DFT results

r2SCAN gives Ga6S7 [No. 156] an energy relative to competing phases of 29 meV/atom. r²SCAN+rVV10 gives ScCoTe [No. 216] an electron density-of-states effective mass of 5.33 m_e, a m*e along the lightest axis of 1.05 m_e, an electron effective mass in the heaviest direction of 1.05 m_e, a splitting between the lowest and next conduction bands at the conduction band minimum of 1.32 eV, a density of states effective mass of holes mdh of 2.09 m_e and a mh* along the lightest direction of 0.56 m_e. HSE06 predicts that KPbF3 [R3c] has a calculated lowest direct bandgap of 5.73 eV. r2SCAN predicts that PaNaN2 [No. 141] has a volume per atom of 15 A^3/atom. r²SCAN+rVV10 predicts that K2ZnSnSe4 [I-4] has a volume per atom of 30 A^3/atom. PBEsol, Reuss's bound at 300 K gives NiGa5 [I4/mcm] a PBEsol Reuss bulk modulus KR at 300 K of 82 GPa. Boltzmann equation in PET-MAD, on a structure that the potential relaxed and DFT didn't predicts that WSiO4 [No. 12] (temperature: 300) has an average phonon thermal conductivity at 300 K from Boltzmann transport with an ML potential of 45.45 W/m-K, a highest principal lattice thermal conductivity at 300 K from the Peierls–Boltzmann equation with a machine-learned force field of 53.31 W/m-K, a lattice thermal conductivity along the least conductive direction at 300 K (BTE, machine-learned potential) of 38.89 W/m-K, a ratio of maximum to minimum directional lattice thermal conductivity at 300 K from the Boltzmann transport equation with a machine learning interatomic potential of 1.37, an orientation-averaged phonon thermal conductivity at 300 K excluding phonon-isotope scattering (BTE with MLIP force constants) of 46.20 W/m-K and an average phonon broadening relative to mode frequency at 300 K from the BTE with a machine-learning force field of 0.6 %. r2SCAN gives NiCd2 [P4/mmm] a magnetic moment of 0.0 μB per atom.